Simulation summary

Q: What does PBEsol on r2SCAN+rVV10 geometries give for a (110)-oriented rock-salt MgO/ZnO superlattice (3 and 1 cation planes in turn, stress-free, space group Pmmm, pseudocubic axes a ≤ b) (remark: this method missed its lab check)?
A: The high-frequency dielectric constant along a is 3.58, the ε_∞ (E ∥ b) is 3.58 and the clamped-ion dielectric constant in the c direction is 3.68.

Task: estimate the HISS result for V_O in a-In-Si-O (In:Si = 5:1) (averaged over sites) (remark: a learned potential made the glass; not checked against measurements).
Answer: lowest vacancy hopping barrier for a single hop in the +2 charge state 0.77 eV

Task: estimate the r2SCAN on HSE06 geometries result for Rh on Si's site in 4H-SiC [P63mc] (4H polytype, charge -1, spin 1, on the hexagonal site of Si, about Cs symmetry, nucleus: C with 4 Si at 1.87 to 1.89 Å, 4.77 Å from the atom with the most spin, mean of 2 alike) (remark: the ground state is unsure).
Answer: N↑ − N↓ in the atom's Voronoi cell 0.017 electrons

Task: estimate the transition-state theory on r2SCAN+rVV10 with PBEsol's prefactor result for a single Au atom adsorbed at a close-packed step of Rh(100) (remark: this method missed its lab check on barriers; the program warned about an electronic state; the slab's magnetism may be an artefact).
Answer: single-path rate of adatom descent at the step via the hopping mechanism at 25 °C 0.072 s⁻¹, single-path rate of adatom descent at the step via the hopping mechanism at 100 °C 37 s⁻¹, single-path rate of adatom descent at the step via the hopping mechanism at 250 °C 44000 s⁻¹ and single-path rate of adatom descent at the step via the hopping mechanism at 400 °C 2.3e+06 s⁻¹

Task: estimate the HSE06 (partly with r2SCAN force constants) + T-matrix and Boltzmann transport result for a substitutional Al impurity at the Ga site (Al_Ga) in GaInO4Zn [R3m] (ordered structure, neutral charge state, defect concentration 1×10²⁰ cm⁻³) (remark: the same calculation in r2SCAN missed its lab check; the real, disordered material conducts heat much less well).
Answer: mean rate of pure mass-difference scattering of phonons by defects at 1.5 THz 0.17 ns⁻¹ and mean rate of pure mass-difference scattering of phonons by defects at 4 THz 2.5 ns⁻¹

Task: estimate the rev-vdW-DF2 result for a CH3CHNCH3 surface species on NiSi(010) with Ni and Si in the outermost layer (axis lengths b < a < c) (remark: this method missed its lab check on binding energies).
Answer: Gibbs adsorption energy within the harmonic approximation at 200 °C and 10 Pa -0.78 eV, Gibbs adsorption energy within the harmonic approximation at 300 °C and 10 Pa -0.49 eV and Gibbs adsorption energy within the harmonic approximation at 400 °C and 10 Pa -0.20 eV

Task: estimate the DFT-r2SCAN result for a substitutional N impurity at the O site (N_O) in monoclinic O2Zr [P21/c] (at the O site with 3 Zr neighbors (average distance 2.09 Å), spin moment 0 μB in the +5 charge state and 1 μB in the +4 charge state) (remark: it has rearranged away from the named sites; a lower electronic state was found; the host also self-traps holes; such barriers missed their lab check, and real ones can be far lower).
Answer: ΔE_b for hole capture, q = +4 (classical, from potential energy curves along the configuration coordinate) 0.25 eV and Marcus activation energy for hole capture by the defect in charge state +4 0.23 eV

Q: What does harmonic transition-state theory on optB88-vdW//rev-vdW-DF2 give for hydrogen-assisted abstraction RuF5* + H* → RuF4* + HF* on Ru(0001) precovered with 11.8 H per nm² (1.02 nm² surface supercell) (remark: the same calculation in rev-vdW-DF2 missed its lab check on clean surfaces' barriers; only an estimate, as no saddle converged; may be too fast, as any rise to the separated fragments isn't counted)?
A: The log10 of the forward rate coefficient in s⁻¹ per surface site at 200 °C, for unit coverages of the reactants is -2.4, the log10 of the forward rate coefficient in s⁻¹ per surface site at 300 °C, for unit coverages of the reactants is 0.4 and the log10 of the forward rate coefficient in s⁻¹ per surface site at 400 °C, for unit coverages of the reactants is 2.3.

Q: What does LDA on r2SCAN+rVV10 geometries give for a vacuum-separated HfO2 (111) slab containing 6 cation planes and constructed from the non-centrosymmetric orthorhombic structure (space group Pca2_1) (P ∥ c, 1 × (OH⁻ at +P, H⁺ at −P), 2 Al_Hf + 1 V_O per 45 Å² cell, dopants in the +P surface cation layer) (remark: not checked against measurements; includes a lasting rearrangement of the host)?
A: The energy to dissolve Al from α-alumina, with the displaced host cations forming monoclinic HfO2 is 0.518 eV per Al.

Task: estimate the DFT-r2SCAN result for phosphorus on Mo sites in the tetragonal MoSi2(110) / N-terminated WC-type TaN(0001) coincidence interface (minimum-energy site, areal solute density 1/0.71 nm⁻², commensurate 4:9 surface cells, θ = 0.1°, ε(TaN) = 2.8%, 2.5%) (remark: an idealized interface, with no sites tried inside the TaN).
Answer: shortest P–N interatomic distance involving the solute 1.66 Å, shortest P–Si interatomic distance involving the solute 2.27 Å, QTAIM charge of the P solute -0.04 e and Voronoi volume of the P solute 13.4 Å^3

Q: What does r2SCAN on r2SCAN+rVV10 geometries give for intact adsorbed HfCp(NMe2)3 on GaAs(110) (clean surface) (θ = 0.74 nm⁻²)?
A: The vacuum level with the adsorbate relative to that of the adsorbate-free surface is -1.16 eV.

Task: estimate the r2SCAN+rVV10 result for the reaction Zn(C2H5)2(g) + H* → ZnC2H5* + C2H6(g) (exchange with a surface group; the molecule's C atom bonds to the surface group's H atom, and the rest of the molecule stays on the surface) at a surface P atom on H-covered GaP(001)-2×2 (one H on each dimer, 1.18 nm² cell).
Answer: saddle-point distance R(C···H) of the bond formed in the reaction 1.57 Å, TS bond length of the scissile Zn-C bond 2.11 Å, TS bond length of the scissile P-H bond 1.69 Å and lower bound on the imaginary frequency of the transition state 1023 cm-1

Q: What does PBEsol on HSE06 geometries give for a pair made of a substitutional Al impurity at the Ge site and a substitutional N impurity at the O site (Al_Ge–N_O) in argutite (GeO2) (charge +1, spin 1/2, about C1 symmetry, nucleus: O with 1 N at 1.42 Å, 1 Al at 1.97 Å and 1 Ge at 2.03 Å, 1.42 Å from the atom with the most spin) (remark: this charge is never the stable one)?
A: The a_iso(¹⁷O) is -5.70 MHz, the anisotropic part b of the ¹⁷O hyperfine interaction (A∥ = a_iso + 2b) is -14.9 MHz, the ¹⁷O C_Q is -11.6 MHz and the N↑ − N↓ in the atom's Voronoi cell is 0.079 electrons.

Task: estimate the optB88-vdW//rev-vdW-DF2 result for the cyclo-C(CC)CHCHCHCH adsorption structure on RuAl(110) with Al/Ru surface termination (remark: the same calculation in rev-vdW-DF2 missed its lab check).
Answer: reaction energy of formation from gaseous CH4 and gaseous H2 7.53 eV

Q: What does binary-encounter-Bethe (BEB) theory on G0W0 levels//ωB97X-D3(BJ) give for gaseous GeCl2 (name: germanium dichloride) (remark: not checked against measurements)?
A: The total ionisation cross section σ_ion for 100 eV electrons is 9.87 Å², the total ionisation cross section σ_ion for 200 eV electrons is 7.40 Å², the total ionisation cross section σ_ion for 500 eV electrons is 4.14 Å² and the total ionisation cross section σ_ion for 1000 eV electrons is 2.46 Å².

Task: estimate the DFT-HSE06 result for the V_O + 2H defect close to the orthorhombic Hf0.5Zr0.5O2(100)/amorphous SiO2 interface (orthorhombic Hf0.5Zr0.5O2 side, distance to interface 1 = 0.7 Å) (remark: one site in one model; a lower state of another sort isn't counted; not checked against measurements).
Answer: passivation energy gain relative to 2 free H atoms (positive = bound), for charge +2 both with and without the added atoms 5.17 eV and binding energy (positive if bound) relative to 2 free H atoms (Fermi level at mid-gap of orthorhombic Hf0.5Zr0.5O2) 5.17 eV

Q: What does binary-encounter-Bethe (BEB) theory on Hartree-Fock orbitals with an ωB97M-V threshold give for gaseous Bi(SiH3)3 (name: tris(silyl)bismuth) (remark: this method missed its lab check)?
A: The peak total electron-impact ionisation cross-section is 18.6 Å².

Task: estimate the r2SCAN+rVV10 on rescaled rev-vdW-DF2 geometries result for atomic fluorine occupying a subsurface interstice of the stepped Ir(211) facet (1.4 × 10¹⁴ F atoms/cm², most stable position down to a depth of 2.15 Å) (remark: the same calculation in rev-vdW-DF2 missed its lab check on pure metals; a host atom moved far off its site; metastable, as a structure with a displaced host atom lies lower).
Answer: absorption energy E_abs of F referenced to HF(g) − 1/2 H2(g) (negative when exothermic) 4.62 eV and energy relative to adsorbed F 5.21 eV

Q: What does HSE06 ΔSCF on r2SCAN geometries give for Al on Zr's site next to W on Hf's site in HfZrO4 [Pc] (polar orthorhombic phase, Hf and Zr in alternate (001) planes, charge +1, atom: Al with 6 O at 1.90 to 2.10 Å, part of the defect) (remark: such values missed their lab check, which had only other elements)?
A: The Al 2p BE shift referenced to the aluminum-on-hafnium defect with charge -1 is 0.09 eV.

Task: estimate the r2SCAN-D4//ωB97X-D3(BJ) result for the gas-phase protolysis MoO2(acac)2 + CH3CH(CH3)OH → MoO2(CH3CH(CH3)O)(acac) + Hacac (Hacac: acetylacetone (enol), acac: acetylacetonate) (remark: the same calculation in ωB97M-V missed its lab check on activation energies; the saddle lies below the separated products).
Answer: activation enthalpy ΔH‡ at 298 K for the singlet pathway from isolated reactants -27.6 kJ mol⁻¹

Task: estimate the RPBE//rev-vdW-DF2 result for SiH4* → SiH3* + H* on the Si-terminated tetragonal MoSi2(112) surface with 1.8 C6H6/nm² preadsorbed (1.65 nm² surface supercell) (remark: an adsorbed state may be short-lived).
Answer: E_a,rev (from separately adsorbed products) 1.15 eV

Task: estimate the DFT-r2SCAN result for nickel at a Σ5 coincidence-site-lattice symmetric tilt boundary in fcc Al, (310) plane and [001] tilt axis (interstitial impurity, 0.99 impurity atoms per nm²).
Answer: shortest nickel-aluminum distance 2.38 Å and grain boundary expansion relative to the clean boundary, measured along the boundary normal 0.05 Å

Task: estimate the DFT-r2SCAN result for the 48 Zn atoms in amorphous ternary oxide containing gallium and zinc in a mole ratio of 1 to 2 (defect-free, melt-quenched sample 3) (remark: such values missed their lab check; a learned potential made the glass).
Answer: mean absolute ⁶⁷Zn quadrupolar coupling constant C_Q over all sites 21.6 MHz, average magnitude of C_Q(⁶⁷Zn) for the 38 Zn atoms bonded to 4 O 22.2 MHz and average magnitude of C_Q(⁶⁷Zn) for the 10 Zn atoms bonded to 5 O 19.4 MHz

Task: estimate the TASK result for Se on Si's site near the interface of pseudomorphic Si0.75Ge0.25 on Si(001) (2.0 Å deep on the Si side of interface 1, 4 Si bonds at the site) (remark: one site in one model; the same calculation in HSE06 missed its lab check).
Answer: ε(+2/+1) − E_VBM, Si0.75Ge0.25 0.12 eV and ε(+1/0) − E_VBM, Si0.75Ge0.25 0.52 eV